Simulation summary

compound	case	method	remark	ε(+2/+1) − E_VBM, a-InGaZnO4 [eV]
O interstitial at the a-SiO2/a-InGaZnO4 interface, structural model 2	5.2 Å into the amorphous InGaZnO4 from interface 2, bonded to 1 O at charge +2, bonded to 1 Si + 2 Zn at charge -2	HISS	one site in one model; the glass itself may hold the carrier; its depth differs with its charge; the same calculation in HSE06 missed its lab check	0.91